- BaCuBSe3 [No. 12]: r²SCAN+D3(BJ)-ATM+SOC theoretical min. direct gap 1.203 eV
- CdHg3Se2STe [No. 8]: r²SCAN (remark: without LO-TO splitting) maximum zone-center phonon frequency (no LO-TO splitting) 244 1/cm
- Nb2W2RuC5 [No. 156]: GGA-PBEsol formation enthalpy -0.08 eV atom⁻¹
- NbSnO4 [No. 198]: HSE theoretical band gap Eg 0.00 eV
- Sc4HfTiIr6 [No. 12], under biaxial strain of -1% in the (100) plane: HSEsol theoretical band gap Eg 0.00 eV
- Mg3ZnO4 [No. 47]: DD-r²SCANH theoretical band gap Eg 6.39 eV
- SrLaAgCu [No. 216]: r²SCAN average DOS within approximately ±0.2 eV of the Fermi level 0.756 states/eV per atom, Fermi velocity averaged over the Fermi surface 4.266 10⁵ m/s, direction-averaged ωp 4.291 eV, direction-averaged ρλ 13.61 10⁻¹⁶ Ω m²
- MoAu6Zn [No. 123]: GGA-PBEsol frequency of the lowest Γ-point optical mode (negative values denote imaginary frequencies) 54.79 1/cm